Calculated properties

Crystal	Symmetry	Case	Method	Cell volume per atom [Å³ per atom]
MgTiCu4	F-43m	-	PET-MAD-S 1.6 (machine-learned potential)	13
NaBiSe2	R-3m, #166	-	PET-OMat-S (machine-learned potential)	28
Y3GaN	Pm-3m	-	r²SCAN+SOC	21
Ca3Al2Se6	R3, #146	-	GGA-PBEsol	28
MgAg2GeO4	I-4, #82	-	r²SCAN	14
HfZr2GeO8	P2/m, #10	-	MACE-MPA-0 (machine-learned potential)	12
Er2BiTe	R-3m, #166	at 1.5 GPa	MACE-MPA-0 (machine-learned potential)	29
As3PTe6	Cm, #8	-	HSE06+D3(BJ)	26